Calculated properties

Q: What does DFT-LDA give for monoclinic BaSrCd₄Sb₄ (space group No. 10)?
A: The mean density of states in a window of roughly ±0.2 eV centred on E_F is 0.047 states/eV per atom.

Q: What does DFT-LDA give for cubic RuSi₂ (space group No. 225) (on the lattice of NiSi2)?
A: The mean density of states in a window of roughly ±0.2 eV centred on E_F is 0.599 states/eV per atom and the Fermi-surface average of v_F is 6.563 10⁵ m/s.

Q: What does GGA-PBE give for monoclinic ZrTi₃Si₃Ge (space group No. 6) (+0.8% biaxial strain in the (001) plane)?
A: The mean density of states in a window of roughly ±0.2 eV centred on E_F is 0.307 states/eV per atom, the strain energy is 1.625 meV per atom and the ⟨σ_∥⟩ (tension positive) is 2.018 GPa.

Q: What does r2SCAN meta-GGA give for hexagonal TiSeTe (space group No. 187)?
A: The mean density of states in a window of roughly ±0.2 eV centred on E_F is 0.433 states/eV per atom.

Q: What does PBEsol+SOC give for CsCl-type YZn?
A: The mean density of states in a window of roughly ±0.2 eV centred on E_F is 1.140 states/eV per atom and the Fermi-surface average of v_F is 2.897 10⁵ m/s.

Q: What does DFT-LDA give for cubic ordered Ta₀.₅Nb₀.₅Mn₂ (space group No. 216)?
A: The mean density of states in a window of roughly ±0.2 eV centred on E_F is 1.728 states/eV per atom and the highest spin moment of any atom is 0.002 Bohr magnetons.

Task: estimate the GGA-PBEsol result for hexagonal AuAgPd₂In₂ (space group No. 187) (remark: doubtful).
Answer: mean density of states in a window of roughly ±0.2 eV centred on E_F 0.372 states/eV per atom

Q: What does GGA-PBEsol give for W3Ge2Si4 (space group Fmm2) (remark: doubtful)?
A: The mean density of states in a window of roughly ±0.2 eV centred on E_F is 0.126 states/eV per atom.

Q: What does PW91 give for L12 Pd₃Fe (+2.4% biaxial strain in the (001) plane)?
A: The mean density of states in a window of roughly ±0.2 eV centred on E_F is 0.882 states/eV per atom, the Fermi-surface average of v_F is 3.081 10⁵ m/s, the near-E_F spin polarization is -46.58 % and the highest spin moment of any atom is 3.196 Bohr magnetons.
Experiment gives unstrained Pd3Fe (AuCu3 type, Pm-3m) an ordered moment of 2.73 μB (for Fe, literature value, atomic order possibly incomplete).

Q: What does SCAN give for orthorhombic In₂AlNAs₂ (space group No. 44)?
A: The mean density of states in a window of roughly ±0.2 eV centred on E_F is 0.051 states/eV per atom.

Task: estimate the GGA-PBEsol result for MnFe (space group P4/nmm).
Answer: mean density of states in a window of roughly ±0.2 eV centred on E_F 1.306 states/eV per atom, Fermi-surface average of v_F 2.000 10⁵ m/s, near-E_F spin polarization 47.84 % and highest spin moment of any atom 2.177 Bohr magnetons

Task: estimate the DFT-LDA result for orthorhombic Hf₂RhGa (space group No. 47) (on the lattice of Ti2RhGa).
Answer: mean density of states in a window of roughly ±0.2 eV centred on E_F 0.693 states/eV per atom and Fermi-surface average of v_F 4.454 10⁵ m/s

Q: What does GGA-PBE give for cubic Ba₂ZrFeO₆ (space group No. 225) (remark: doubtful)?
A: The mean density of states in a window of roughly ±0.2 eV centred on E_F is 0.222 states/eV per atom and the near-E_F spin polarization is 55.57 %.

Q: What does optB88-vdW give for hexagonal BaVSe₃ (space group No. 194) (spins alternating (0001) planes)?
A: The mean density of states in a window of roughly ±0.2 eV centred on E_F is 0.954 states/eV per atom and the highest spin moment of any atom is 0.773 Bohr magnetons.

Task: estimate the GGA-PBEsol result for hexagonal MnPtIn (space group No. 194).
Answer: mean density of states in a window of roughly ±0.2 eV centred on E_F 0.568 states/eV per atom, near-E_F spin polarization -35.18 % and highest spin moment of any atom 3.679 Bohr magnetons

Task: estimate the WC result for rhombohedral antimony (+6.75% shear strain between [0001] and [1-100]) (remark: doubtful: the k-mesh, or the interpolation on it, may be too coarse).
Answer: mean density of states in a window of roughly ±0.2 eV centred on E_F 0.138 states/eV per atom

Task: estimate the GGA-PBEsol result for orthorhombic AuAg₂In₂ (space group No. 41) (remark: doubtful).
Answer: mean density of states in a window of roughly ±0.2 eV centred on E_F 0.377 states/eV per atom

Task: estimate the r2SCAN meta-GGA result for trigonal NbMoN₂ (space group No. 164) (+2% biaxial strain in the (0001) plane).
Answer: mean density of states in a window of roughly ±0.2 eV centred on E_F 0.411 states/eV per atom, Fermi-surface average of v_F 5.678 10⁵ m/s, strain energy 16.31 meV per atom and ⟨σ_∥⟩ (tension positive) 12.25 GPa

Task: estimate the GGA-PBEsol result for MnCo3PbGa3 (space group R3) (+2% biaxial strain in the (0001) plane).
Answer: mean density of states in a window of roughly ±0.2 eV centred on E_F 0.523 states/eV per atom, near-E_F spin polarization -21.48 %, highest spin moment of any atom 3.059 Bohr magnetons, strain energy 3.800 meV per atom and ⟨σ_∥⟩ (tension positive) 1.649 GPa

Q: What does GGA-PBEsol give for orthorhombic Ga₄As₃Bi (space group No. 25) (remark: doubtful)?
A: The mean density of states in a window of roughly ±0.2 eV centred on E_F is 0.024 states/eV per atom.

Q: What does r2SCAN meta-GGA give for Mn2Co4GeSb (space group R-3m)?
A: The mean density of states in a window of roughly ±0.2 eV centred on E_F is 0.216 states/eV per atom, the near-E_F spin polarization is 98.59 % and the highest spin moment of any atom is 3.390 Bohr magnetons.

Q: What does r2SCAN meta-GGA give for a 2D form of copper monotelluride (+0.5% biaxial strain in its plane)?
A: The mean density of states in a window of roughly ±0.2 eV centred on E_F is 0.311 states/eV per atom.

Task: estimate the GGA-PBEsol result for hexagonal Sr₂Y₂CP₂ (space group No. 187) (+3% uniaxial strain along [1-100]).
Answer: mean density of states in a window of roughly ±0.2 eV centred on E_F 0.183 states/eV per atom, strain energy 4.025 meV per atom and applied uniaxial stress (σ > 0 for tension) 1.764 GPa

Q: What does GGA-PBE give for Mg4OsN4 (space group P-43m)?
A: The mean density of states in a window of roughly ±0.2 eV centred on E_F is 0.513 states/eV per atom and the near-E_F spin polarization is -31.42 %.